Calculated properties

According to RPBE//rev-vdW-DF2, the surface reaction RuO4_ads → RuO3_ads + O_ads on Ru(0001) with 5.9 × 10¹⁴ cm⁻² of preadsorbed O (1.02 nm² of surface per periodic cell) (remark: a bond is so stretched that an adsorbate may be little more than its pieces; an adsorbed state may be short-lived; a ligand has nearly left the adsorbed molecule; no saddle was found on the path; the top lies below the separated reactants or products) has an Ea along the proposed path (from the adsorbed reactant) of -0.01 eV.
At the transition-state theory on r²SCAN+rVV10 level, the reaction Hf(OtBu)4 → Hf(OtBu)3* + OtBu* (Hf(OtBu)4 = tetrakis(tert-butoxo)hafnium) on amorphous TiO2 with 4.1×10¹⁴ OH/cm² (10 Pa gas pressure, 1.46 nm² cell) (remark: this method missed its lab check on sticking probabilities; crowded by its periodic images; one patch of a glass that a learned potential made; the product can fall back, so it assumes a further step that takes 1 s; the product is barely a minimum) shows a log₁₀ of the net reaction rate per surface site (s⁻¹) at 150 °C, side reactions ignored of -4.2, a log₁₀ of the net reaction rate per surface site (s⁻¹) at 250 °C, side reactions ignored of -3.2, a log₁₀ of the net reaction rate per surface site (s⁻¹) at 350 °C, side reactions ignored of -2.6 and a log₁₀ of the net reaction rate per surface site (s⁻¹) at 450 °C, side reactions ignored of -3.6.
At the BEEF-vdW on rev-vdW-DF2 geometries level, an ordered monolayer of the carboxylic acid C13H23F3O2 (R-COOH → RCOO* + ½ H2, R = 12,12,12-trifluorododecyl) on bare (110)-oriented molybdenum surface (4.77 molecules/nm², 1 per cell) (remark: not checked against measurements) shows a bare-substrate work function of 4.79 eV.
According to r²SCAN+rVV10, the reaction Hf* + F* + C2H6(g) → Hf(C2H5)* + HF(g) at a top Hf atom (originally bonded to 5 F and 1 O) on amorphous HfO2 with 6.7 F per nm² (1.19 nm² cell) (remark: not checked against measurements; one patch of a glass that a learned potential made; the surface is metastable, as it has a lower form) has a reaction energy for uptake of the ligand of 2.36 eV.
At the binary-encounter-Bethe (BEB) theory on Hartree-Fock orbitals with an ωB97M-V threshold level, gaseous SiHFBrI (name: bromofluoroiodosilane) (remark: not checked against measurements) shows a maximum total electron ionization cross section σ_max of 12.3 Å² and an electron ionization (EI) cross-section peak energy of 65 eV.
At the rev-vdW-DF2 level, solid Al2(C5H9O2)2(C4H9)4 (C5H9O2 has SMILES [O-]CC1CCCO1, C4H9 has SMILES [CH2-]C(C)C) (crystal of discrete molecules packed in P-1, 1 f.u. in the primitive cell) shows a mass per unit volume of 1.132 g/cm^3.
At the rev-vdW-DF2 level, the band of the bend of OH bonded to Si (mixed with the Si-O stretch of OH bonded to Si; motion of the slab's own bonds; the lower in wavenumber of 2 such; one mode per cell) at the reacting site before the step O-H* + SiPh(OMe)3 → O-SiPh(OMe)2* + MeOH on a-SiO2 surface at a coverage of 4.1 OH/nm² (cell covering 1.5 square nanometres) (remark: not checked against measurements; one small patch, and a learned potential made the glass; less sure, as it couples to atoms that were held) shows an out-of-plane IR intensity per cell of 20 km/mol.
According to ωB97X-D3(BJ), gaseous SnH(OMe)3 (name: hydridotrimethoxotin) has a charge on the Sn atom from Hirshfeld population analysis (HPA) of 0.72 e, a Hirshfeld partial charge on the terminal hydrogen bound to the central tin of -0.05 e, a minimum q_Hirshfeld among the OMe ligands of -0.23 e and a highest Hirshfeld charge on a methoxy ligand of -0.22 e.